- Nb2TaW (F-43m): r²SCAN imaginary part of the dielectric constant due to interband transitions at 0.5 eV 31, imaginary part of the dielectric constant due to interband transitions at 0.75 eV 12, imaginary part of the dielectric constant due to interband transitions at 1 eV 8.2, imaginary part of the dielectric constant due to interband transitions at 1.25 eV 10, imaginary part of the dielectric constant due to interband transitions at 1.5 eV 14, imaginary part of the dielectric constant due to interband transitions at 2 eV 16
- AuBaCuGe2 (I-4m2): r²SCAN imaginary part of the dielectric constant due to interband transitions at 3 eV 13, imaginary part of the dielectric constant due to interband transitions at 5 eV 7.0
- CuGa2Y (R-3m): r²SCAN imaginary part of the dielectric constant due to interband transitions at 3 eV 12, imaginary part of the dielectric constant due to interband transitions at 5 eV 8.3
- MgO6Ra2Ru (Fm-3m): r²SCAN imaginary part of the dielectric constant due to interband transitions at 0.5 eV 0.98, imaginary part of the dielectric constant due to interband transitions at 0.75 eV 0.31, imaginary part of the dielectric constant due to interband transitions at 1 eV 3.6, imaginary part of the dielectric constant due to interband transitions at 1.25 eV 7.0, imaginary part of the dielectric constant due to interband transitions at 1.5 eV 2.6, imaginary part of the dielectric constant due to interband transitions at 2 eV 6.2
- Ag3Ga8Y3 (Immm): r²SCAN imaginary part of the dielectric constant due to interband transitions at 3 eV 21, imaginary part of the dielectric constant due to interband transitions at 5 eV 6.4
- ordered Hf0.5Ti0.5B2 (Immm): r²SCAN imaginary part of the dielectric constant due to interband transitions at 0.5 eV 29, imaginary part of the dielectric constant due to interband transitions at 0.75 eV 34, imaginary part of the dielectric constant due to interband transitions at 1 eV 35, imaginary part of the dielectric constant due to interband transitions at 1.25 eV 33, imaginary part of the dielectric constant due to interband transitions at 1.5 eV 28, imaginary part of the dielectric constant due to interband transitions at 2 eV 22
- Sr2Ga2Ge (C2/m): r²SCAN imaginary part of the dielectric constant due to interband transitions at 0.5 eV 20, imaginary part of the dielectric constant due to interband transitions at 0.75 eV 23, imaginary part of the dielectric constant due to interband transitions at 1 eV 14, imaginary part of the dielectric constant due to interband transitions at 1.25 eV 17, imaginary part of the dielectric constant due to interband transitions at 1.5 eV 16, imaginary part of the dielectric constant due to interband transitions at 2 eV 16
- BiP3S2Y6 (C2/m): r²SCAN imaginary part of the dielectric constant due to interband transitions at 3 eV 7.8, imaginary part of the dielectric constant due to interband transitions at 5 eV 8.0
- ScMgIrCu (F-43m): r²SCAN imaginary part of the dielectric constant due to interband transitions at 0.5 eV 53, imaginary part of the dielectric constant due to interband transitions at 0.75 eV 44, imaginary part of the dielectric constant due to interband transitions at 1 eV 38, imaginary part of the dielectric constant due to interband transitions at 1.25 eV 25, imaginary part of the dielectric constant due to interband transitions at 1.5 eV 17, imaginary part of the dielectric constant due to interband transitions at 2 eV 9.5
- Al3AuGe2Mg3 (P-62m): r²SCAN imaginary part of the dielectric constant due to interband transitions at 3 eV 31, imaginary part of the dielectric constant due to interband transitions at 5 eV 6.5
- RhCuZnGa (F-43m): r²SCAN imaginary part of the dielectric constant due to interband transitions at 0.5 eV 33, imaginary part of the dielectric constant due to interband transitions at 0.75 eV 17, imaginary part of the dielectric constant due to interband transitions at 1 eV 6.2, imaginary part of the dielectric constant due to interband transitions at 1.25 eV 2.9, imaginary part of the dielectric constant due to interband transitions at 1.5 eV 2.6, imaginary part of the dielectric constant due to interband transitions at 2 eV 6.1
- Ge4La2PdRh3 (P-4m2): r²SCAN imaginary part of the dielectric constant due to interband transitions at 3 eV 9.5, imaginary part of the dielectric constant due to interband transitions at 5 eV 8.0
- AgCa4Mg3 (P4/mmm): r²SCAN imaginary part of the dielectric constant due to interband transitions at 3 eV 4.9, imaginary part of the dielectric constant due to interband transitions at 5 eV 2.2
- PuSi2 (P6/mmm): r²SCAN imaginary part of the dielectric constant due to interband transitions at 3 eV 14, imaginary part of the dielectric constant due to interband transitions at 5 eV 13
- IrO6Sr2Zr (I4/m): r²SCAN imaginary part of the dielectric constant due to interband transitions at 3 eV 1.1, imaginary part of the dielectric constant due to interband transitions at 5 eV 1.7
- Au2Ca3Sn (P4/mmm): r²SCAN imaginary part of the dielectric constant due to interband transitions at 0.5 eV 48, imaginary part of the dielectric constant due to interband transitions at 0.75 eV 20, imaginary part of the dielectric constant due to interband transitions at 1 eV 11, imaginary part of the dielectric constant due to interband transitions at 1.25 eV 14, imaginary part of the dielectric constant due to interband transitions at 1.5 eV 16, imaginary part of the dielectric constant due to interband transitions at 2 eV 8.1